{"compound": "trigonal Hf2NbS3Te3", "space_group": "P3m1", "system": "V(Te)^{0} defect (site 3 of 3), 36 atoms per supercell", "method": "DFT-LDA", "near-Fermi-level density of states (DOS, window half-width ≈ 0.4 eV) [states/eV per atom]": 0.512}
{"compound": "tetragonal FeAl5", "space_group": "I4/mcm", "system": "In(Al) defect (2-fold site), 1/40 substitution", "method": "PET-OMAD-S (machine-learned potential)", "substitutional energy [eV]": 0.91}
{"compound": "chalcopyrite cadmium tin diarsenide", "space_group": "I-42d", "system": "In(Sn) defect, 1/8 substitution", "method": "GGA-PBEsol", "calculated energy of the lowest unoccupied state relative to the highest occupied state [eV]": 0.000}
{"compound": "orthorhombic Cd2HgS2Se", "space_group": "Cmc2_1", "system": "Ga(Hg) defect, 1/6 substitution", "method": "r2SCAN meta-GGA", "substitutional energy [eV]": -0.28}
{"compound": "PtPd3", "space_group": "P-6m2", "system": "Cu substituting for Pt, 1 in 9", "method": "HSE12s", "near-Fermi-level density of states (DOS, window half-width ≈ 0.4 eV) [states/eV per atom]": 1.179}
{"compound": "rhombohedral Bi6MoO12", "space_group": "R-3", "system": "Ge(Bi) defect, 1/18 substitution", "method": "PBEsol+U", "cell spin magnetic moment [Bohr magnetons]": 1, "highest spin magnetic moment among all atomic sites [Bohr magnetons]": 0.890}
{"compound": "Mg3Zr4", "space_group": "P63/m", "method": "EAM (force field)", "lowest zone-center optical phonon frequency (negative if imaginary) [1/cm]": 93.79}
{"compound": "tetragonal Ta3Nb3W4Mo2", "space_group": "I4/mmm", "method": "WC", "near-Fermi-level density of states (DOS, window half-width ≈ 0.4 eV) [states/eV per atom]": 0.749}
{"compound": "fergusonite gadolinium orthotantalate", "space_group": "C2/c", "system": "Ti(Ta) defect, 1/4 substitution", "method": "r2SCAN+SOC", "cell spin magnetic moment [Bohr magnetons]": 26.9, "highest spin magnetic moment among all atomic sites [Bohr magnetons]": 6.724, "largest absolute orbital contribution to an atom's magnetic moment [Bohr magnetons]": 0.019}
{"compound": "cubic ScZrNi2(110) surface", "space_group": "Fm-3m", "system": "4.5-Å-thick slab", "method": "optB86b-vdW", "remark": "doubtful: it includes the strain energy of another functional's geometry", "surface energy [J/m²]": 1.53}
{"compound": "monoclinic SrPt4As6", "space_group": "C2/c", "system": "Si(As) defect (site 2 of 3), 1/24 substitution", "method": "GGA-PBEsol", "substitutional energy [eV]": 0.41}
{"compound": "rhombohedral Ti4NbCN4", "space_group": "R-3m", "system": "P(N) defect (next to 6 Ti), 8.33% P doping", "method": "HSE06 hybrid DFT", "near-Fermi-level density of states (DOS, window half-width ≈ 0.4 eV) [states/eV per atom]": 0.302}
{"compound": "Ti4InBiN2", "space_group": "P-6m2", "method": "GGA-PBEsol", "lowest zone-center optical phonon frequency (negative if imaginary) [1/cm]": 58.31}
{"compound": "TiSnPtSe6", "space_group": "P312", "system": "sheet, 2 layers", "method": "rVV10", "EA [eV]": 5.46}
{"compound": "tetragonal Sc3Ir2Zn", "space_group": "P4/mmm", "method": "HSE06 hybrid DFT", "near-Fermi-level density of states (DOS, window half-width ≈ 0.4 eV) [states/eV per atom]": 0.279}
{"compound": "monoclinic Hf7TiC6N2", "space_group": "Cm", "system": "B(N) defect (site 2 of 2), 1/4 substitution", "method": "HSE03", "near-Fermi-level density of states (DOS, window half-width ≈ 0.4 eV) [states/eV per atom]": 0.122}